Task: estimate the PBEsol ΔSCF on r²SCAN+rVV10 geometries result for a surface Ge atom (bonded to 3 Ge; 0.8 Å below the surface's top heavy atom; one of 4 alike) of clean Ge(100)-p(2×2) with buckled dimers (remark: a 3p hole stands in for the 3d one; less sure, as electrons probably drifted into a level that the hole pulls down).
Answer: core-level Ge 3d5/2 binding energy (from the vacuum level, calibrated to one measured line) 33.87 eV and core-level Ge 3d5/2 binding-energy shift (relative to the substrate's own line) 0.05 eV